| crystal | symmetry | case | theory | surface energy γ [J/m2] |
|---|---|---|---|---|
| Ta3Fe3AlSi5(011) surface | Immm, #71 | - | r2SCAN | 2.16 |
| FeB-type HfB | Pnma | (001) surface | LDA | 2.90 |